Calculated properties

| formula | space group | system | method | remark | result | measured |
|---|---|---|---|---|---|---|
| Ti2Rh5Sn | Pbam | - | r2SCAN+rVV10 | - | elongation of the equilibrium crystal habit 1.05; flatness of the equilibrium crystal habit 1.016; percentage area of the main crystallographic form in the equilibrium habit 22 %; surface energy weighted by Wulff facet area fractions 2.52 J/m2; E_form (5 nm NP) -0.509 eV per atom; sphericity of the Wulff shape 0.95 | - |
| monoclinic AlC₄N₂H₄Br₃ | No. 15 | - | r2SCAN+D4 | - | ΔH_f -0.40 eV per atom | - |
| monoclinic SnGe₂O₆ | No. 15 | antisite Sn on the Ge sublattice | the study of a defect (r2SCAN, against HSE06's band edges, with one trapped carrier's self-interaction removed) | - | E_f(defect) at E_F = (E_V + E_C)/2 for the most favorable chemical potentials 1.10 eV | - |
| Pb3GeTe4 | P4/mmm | - | r2SCAN+rVV10 | - | bulk modulus 46 GPa | - |
| La2Pd2Ga | P4/mbm | (001) surface, slab: large | BEEF-vdW, on RPBE's structures | - | adsorption energy ΔE_H calculated with the BEEF-vdW functional -0.71 eV; BEEF-vdW-computed energy of adsorption for CO -2.38 eV; hydrogen adsorption energy minus CO adsorption energy calculated with the BEEF-vdW functional 1.67 eV | - |
| monoclinic yttrium pentaphosphide (YP₅) | No. 11 | - | r2SCAN | - | magnetization M 0.00 Bohr magnetons per atom | - |
| tetragonal ordered Y₂Mg₀.₅Cd₀.₅Ge₂ | No. 127 | - | r2SCAN | - | bulk modulus 79 GPa | - |
| rhombohedral chromia (Cr₂O₃) | No. 167 | - | r2SCAN | - | elongation of the equilibrium crystal habit 1; flatness of the equilibrium crystal habit 1.02; percentage area of the main crystallographic form in the equilibrium habit 70 %; surface energy weighted by Wulff facet area fractions 1.74 J/m2; E_form (5 nm NP) -2.294 eV per atom; sphericity of the Wulff shape 0.89 | - |
| orthorhombic Na₂AgSb | No. 63 | temperature: 300 | Boltzmann equation in PET-MAD, on a structure that the potential relaxed and DFT didn't | - | directionally averaged lattice contribution to the thermal conductivity at 300 K (MLFF + BTE) 1.30 W/m·K; maximum directional lattice thermal conductivity κ_lat at T = 300 K (BTE with MLIP force constants) 1.76 W/m·K; MLIP-BTE phonon thermal conductivity at 300 K, minimised over all directions 0.93 W/m·K; ratio of maximum to minimum directional lattice thermal conductivity at 300 K from the Boltzmann transport equation with a machine learning interatomic potential 1.90; orientation-averaged phonon thermal conductivity at 300 K excluding phonon-isotope scattering (BTE with MLIP force constants) 1.30 W/m·K; avg. phonon linewidth/frequency (300 K, BTE, ML potential) 3.89 % | - |
| RhAs2 | P21/c | - | HSE06 | - | calculated smallest direct band-gap energy E_g,dir 0.76 eV; calculated band gap including spin-orbit coupling 0.69 eV | optical gap 1.15 eV (300 K, direct), optical gap 1.15 eV (powder, 298 K, diffuse reflectance) |
| hexagonal Pt₂InSn | No. 194 | - | r2SCAN | - | density 13.48 g/cm3; cohesive energy of the solid 4.71 eV per atom; electronic DOS g(E_F) 0.227 per eV per atom | - |
| monoclinic AgCd₂InS₄ | No. 8 | - | r2SCAN+rVV10 | - | density 4.85 g/cm3; formation energy with respect to competing phases 27 meV/atom; cohesive energy of the solid 3.23 eV per atom | - |
| monoclinic BiIn₂₄As₇O₅₆ | No. 5 | - | r2SCAN | - | volume 11.5 A^3/atom | - |
| monoclinic NaLiZnO₂ | No. 12 | - | r2SCAN | - | density 3.84 g/cm3; formation energy with respect to competing phases 30 meV/atom; cohesive energy of the solid 3.65 eV per atom | - |
| triclinic Ni₅Rh₆ | No. 2 | - | r2SCAN+rVV10 | - | elongation of the equilibrium crystal habit 1.01; flatness of the equilibrium crystal habit 1; surface energy weighted by Wulff facet area fractions 2.527 J/m2; E_form (5 nm NP) 0.294 eV per atom | - |
| orthorhombic Y₂AlH₂ | No. 63 | - | r2SCAN | - | elastic shear modulus 36 GPa; modulus of elasticity 90 GPa | - |
| Ru2P | Pnma | - | r2SCAN | - | magnetization M 0.00 Bohr magnetons per atom | - |
| monoclinic Ga₂Sn₂O₇ | No. 14 | - | G0W0 from r2SCAN | - | calculated fundamental band gap from G₀W₀ 3.88 eV | - |
| Y3Au4Si4 | Immm | - | r2SCAN | - | calculated bandgap 0.00 eV | - |
| cubic Ni₆PtSb | No. 225 | - | PBEsol | - | density 11.58 g/cm3; formation energy with respect to competing phases 3 meV/atom; electronic DOS g(E_F) 1.32 per eV per atom | - |
| cubic Hf₃Zn₃N | No. 227 | - | PBEsol | - | magnetization M 0.00 Bohr magnetons per atom | - |
| La3Ga5SnO14 | P321 | - | HSE06 | - | ΔH_f -2.50 eV per atom | - |
| zinc-blende gallium bismuthide | - | - | the RPA on formation and cohesion (on r2SCAN's orbitals) | - | ACFDT-RPA formation energy 0.00 eV per atom; cohesive energy E_coh from ACFDT-RPA 2.62 eV per atom | - |
| perovskite thulium orthochromite(121) surface | - | - | band alignment (HSE06, as a correction to r2SCAN+U+rVV10) | about 0.3 eV more on a face of like energy; 4f levels left out | HSE06 CBO vs. GaAs at the lowest-energy facet 1.40 eV | - |